Formula & Symmetry & Method & CIELAB lightness & Color coordinate a* & CIELAB b* & C* \\
\hline
Ga₅NbRh₄ & P4/mmm & DFT-r2SCAN & 76 & 0.00 & 3 & 3 \\
LaPt & Cmcm & DFT-r2SCAN & 71 & 1 & -5 & 5 \\
Pd3Au2Al4 & C2/m & DFT-r2SCAN & 72 & 9 & -3 & 9 \\
EuGe2-type strontium digermanide & - & DFT-r2SCAN & 74 & 0.00 & 0.00 & 1 \\
Hf₂Nb₂TaTi₄ & P1̄ & DFT-r2SCAN & 81 & 0.00 & 1 & 1 \\
Cu₂Ge₂Sm & I4/mmm & DFT-r2SCAN & 75 & 4 & -1 & 4 \\
CuPt₆Zn₁₀ & P3̄1m & DFT-r2SCAN & 85 & 3 & 10 & 11 \\
Ag₃Ca₂Y & Cmmm & DFT-r2SCAN & 78 & -9 & 13 & 16 \\
GaInSr & C2/m & DFT-r2SCAN & 83 & -4 & -1 & 4 \\
TbAuAl & Pnma & DFT-r2SCAN & 77 & 3 & 8 & 8 \\
Ba2Mg2Zn3 & C2/m & DFT-r2SCAN & 84 & -2 & 1 & 2 \\
CaIn₂Pd₄Y & P6̄m2 & DFT-r2SCAN & 75 & 8 & 5 & 10 \\